Simulation summary

theta-CuAl2 (I4/mcm), interstitial O | r²SCAN | O–host binding energy for a single guest atom 3.99 eV | change in cell volume induced by one extra oxygen atom 5.9 Å3 | total magnetic moment of the cell with one extra O atom relative to the pristine cell 0.00 μB
CdZn₂O₃ (#9), neutral O monovacancy (V_O) | r²SCAN | net moment change per monovacancy (ΔM_vac) 0.00 μB
galenobismutite (PbBi₂S₄) | r²SCAN | magnetic moment 0.00 μB/atom
Ra₄GeSiS₈ (#26), Rb on the Ra site (Rb_Ra) | the study of a defect (r2SCAN+rVV10, against HSE06's band edges, with one trapped carrier's self-interaction removed) | ΔEf of the defect at midgap under optimal growth conditions for its formation -0.44 eV
Fe₅AlSi₄ (#123), (112) slab, no spin | PBEsol | work function Φ 4.86 eV
Cu₃NbTe₂S₂ (#35), (110) slab | r2SCAN+rVV10 | semi-local DFT electron affinity (EA) 3.37 eV | E_vac − E_VBM (semilocal DFT) 4.49 eV
LuSnSbO₆ (#149) | r²SCAN | modulus of rigidity (G) 83 GPa | modulus of elasticity 214 GPa
weberite-type Y₃TaO₇ (#20) | HSE06 | calculated energy gap 5.17 eV
BaLaMgRuO₆ (#82), (100) slab | r²SCAN | ionisation energy 5.52 eV
GeSi₂Se₆ (#72) | HSE06 | calculated direct band gap 2.44 eV | calculated band gap with SOC 2.28 eV
CsMgAlF₆ (#74) | HSE06 | calculated direct band gap 9.61 eV
NiGaSn (#64), neutral Ni monovacancy (V_Ni) | r²SCAN | net moment change per monovacancy (ΔM_vac) 0.00 μB
Ti₂CdN (#194), (101̄2) slab | r²SCAN | surface energy γ 1.92 J m-2
BaAs₂P (#12), (110) slab | r²SCAN | surface energy γ 0.44 J m-2
HoNiGa₄ (#63), no spin | r²SCAN | calculated density 8.38 g/cm^3 | N(EF) 0.291 per eV per atom
orthorhombic RuB₂, (110) slab | PBEsol | surface energy γ 2.38 J m-2
DyBi (Fm-3m) | r2SCAN+rVV10 (remark: 4f moments left out) | magnetic moment 0.00 μB/atom
Ti₃SiN (#63), isolated Cu impurity | r²SCAN | ΔH_sol(Cu) -0.19 eV | copper solution energy E_sol at saturation 0.05 eV | misfit volume of Cu 0.8 Å3 | heat of solution at saturation minus that from the element 0.25 eV
BaRh₃Ge₂ (#74) | PBEsol | surface energy of the most stable facet and termination 0.97 J m-2 | work function of the most stable termination of the lowest-energy surface 2.18 eV
Mg₃MoO₆ (#148), (112̄0) slab | r2SCAN+U | surface energy γ 1.04 J m-2
AgZn₂InTe₄ (#121), (102) slab, slab: large | the study of adsorption in HSE06 (starting from r2SCAN+rVV10's structures) | E_ads of CO (HSE06) -0.17 eV
Ca₅Ge₃O₁₁ (#2), neutral O monovacancy (V_O) | r²SCAN | net moment change per monovacancy (ΔM_vac) 0.00 μB
Ca₂PI (#166) | r2SCAN+rVV10 | modulus of rigidity (G) 25 GPa | modulus of elasticity 62 GPa
wurtzite GaAs | r2SCAN+rVV10 | heat of formation -0.43 eV per atom; vs measured: GaAs (F-43m): formation enthalpy -17 kcal/mol (298 K)